First-principles data

At the PBEsol level, N2 Se1 Th2 [I4/mmm] shows a lattice constant a of 3.977 Å and a lattice constant c of 12.53 Å.
According to LDA, S substituting for N in Ta6CN2 [P-31m] (1 in 6) (remark: doubtful: it includes the strain energy of another functional's geometry) has a substitution energy of 3.25 eV.